Simulation summary

derived from the RPA on the spins' coupling (on r²SCAN+U's orbitals) run on CaCuO2 (space group C2/m) (remark: too small to rank the orders) finished: lead of the best antiparallel order over parallel spins by the RPA = 1 meV per magnetic atom
derived from the RPA on the spins' coupling (on r²SCAN+U's orbitals) run on Fe12O15(OH)6·H2O (space group C2) finished: lead of the best antiparallel order over parallel spins by the RPA = 208 meV per magnetic atom
derived from the RPA on the spins' coupling (on r²SCAN+U's orbitals) run on MgCrP4O12 (space group C2/c) (remark: too small to rank the orders) finished: lead of the best antiparallel order over parallel spins by the RPA = 0.0 meV per magnetic atom